Cs2La2ZnCdTe6 (Amm2) by r²SCAN-L (remark: doubtful: it includes the strain energy of another functional's geometry) -> E_mix (ref. CsLaCdTe3 and CsLaZnTe3, both Cmcm) 0.617 meV per atom